δ-CsSnI3 | r2SCAN+rVV10 | distance to the next valence band: 0.00 eV
RbSrGaF6 (space group P312, #149) | r2SCAN | electron density of states mass: 0.59 m_e | effective density of conduction states at 300 K: 1.1e+19 per cm³ | distance to the next conduction band: 2.69 eV | hole density of states mass: 25 m_e | effective density of valence states at 300 K: 3.1e+21 per cm³ | distance to the next valence band: 0.00 eV
Mo2RuB2 (space group Pnnm) | r2SCAN | mean interband ε2 from 800 to 2500 nm: 58
C12H18Cd3N12O2S4 (space group P-1, #2) | r2SCAN+rVV10 | nearest neighbours (O–H): 0.97 Å | nearest neighbours (C–H): 1.08 Å | nearest neighbours (C–N): 1.31 Å | nearest neighbours (C–S): 1.71 Å | nearest neighbours (Cd–O): 2.23 Å
Zr7Rh2Pt2 (space group Imm2, #44) | r2SCAN | theoretical band gap with spin-orbit coupling: 0.00 eV
Ca4Sb3 (space group Pbam, #55) | HSE06 | theoretical least direct gap: 0.68 eV | theoretical band gap with spin-orbit coupling: 0.60 eV | theoretical least direct gap with spin-orbit coupling: 0.65 eV
Rb2Ag2PuS4 (space group C2/m, #12) | r2SCAN+rVV10 | distance to the next valence band of its spin: 0.00 eV
K2MgSn2S6 (space group C2/m, #12) | r2SCAN+rVV10 | volume: 24.6 Å³ per atom
Bi4As2S3 (space group P-3m1) | HSE06+SOC | hole mass in the heaviest direction: 10 m_e | hole density of states mass: 1.9 m_e | effective density of valence states at 300 K: 6.5e+19 per cm³
W3MoSe2S6 (space group P-6m2, #187) | r2SCAN+rVV10 | nearest neighbours (Mo–S): 2.41 Å | nearest neighbours (W–S): 2.41 Å | nearest neighbours (W–Se): 2.51 Å
CaFe4B4 (space group P4_2/n, #86) | r2SCAN | plasma frequency: 0.73 eV | rms Fermi velocity: 1.36 ×10⁵ m/s | resistivity times mean free path: 137 ×10⁻¹⁶ Ω m² | lowest plasma frequency: 0.61 eV | highest plasma frequency: 0.93 eV | resistivity times mean free path along best axis: 93.7 ×10⁻¹⁶ Ω m²
C16H20INO2 (space group P-1, #2) | HSE06 | theoretical band gap: 2.42 eV
Sc5Ru4Al (space group P4/mmm, #123) | r2SCAN | states at the Fermi level: 0.54 per eV per atom
BaAu3Sn (space group P4/nmm, #129) | r2SCAN | electrons per atom (filled shells, Ba 5p): 6.0 | band centre from the Fermi level (filled shells, Ba 5p): -14.00 eV | electrons per atom (filled shells, Au 5d): 9.8 | band centre from the Fermi level (filled shells, Au 5d): -4.56 eV | electrons per atom (filled shells, Sn 5s): 1.6 | band centre from the Fermi level (filled shells, Sn 5s): -7.92 eV
La2RhSi2 (space group C2/m, #12) | r2SCAN | volume: 23.4 Å³ per atom
Hf3Se4 (space group C2/m, #12) | r2SCAN | shear modulus: 43.7 GPa | Young's modulus: 112 GPa | Poisson ratio: 0.28 | density: 9.20 g/cm³ | hydrostatic bulk modulus: 85.3 GPa | universal anisotropy index: 0.84
Sr3CoON2 (space group P4/mmm, #123) | r2SCAN | distance to the next valence band of its spin: 0.28 eV
Ba2PN3 (space group Cmce, #64) | r2SCAN | electron mass (along c): 0.52 m_e | electron mass (along a): 0.93 m_e | electron mass (along b): 5.2 m_e
La2Rh3AuGe4 (space group P-4m2, #115) | r2SCAN | states at Fermi level with spin-orbit coupling: 0.61 per eV per atom
ZnMoN2 (space group P6_3/mmc, #194) | r2SCAN shifted to the HSE06 gap | refractive index at long wavelengths: 3.47 | electronic permittivity: 12.1 | refractive index at 589 nm: 3.92 | birefringence at long wavelengths: 0.628 | birefringence at 589 nm: 0.959 | onset of direct absorption at 1 per μm: 2.37 eV
Sc6Fe2Bi (space group Immm, #71) | r2SCAN | plasma frequency: 1.68 eV | rms Fermi velocity: 1.91 ×10⁵ m/s | resistivity times mean free path: 36.8 ×10⁻¹⁶ Ω m² | lowest plasma frequency: 1.28 eV | highest plasma frequency: 2.07 eV | resistivity times mean free path along best axis: 23.9 ×10⁻¹⁶ Ω m²
Na3(CO3)Cl (space group R-3c) | r2SCAN | electron density of states mass: 0.53 m_e | effective density of conduction states at 300 K: 9.7e+18 per cm³ | distance to the next conduction band: 1.43 eV | hole mass: 8.9 m_e | hole density of states mass: 7.1 m_e | effective density of valence states at 300 K: 4.7e+20 per cm³
Tl2PbTe2 (space group R-3m, #166) | HSE06 | theoretical band gap: 0.77 eV
La8NiAg2 (space group C2/m, #12) | r2SCAN | elastic constant (C11): 51.8 GPa | elastic constant (C12): 26.8 GPa | elastic constant (C13): 29.1 GPa | elastic constant (C22): 50.2 GPa | elastic constant (C23): 32.4 GPa | elastic constant (C33): 50.5 GPa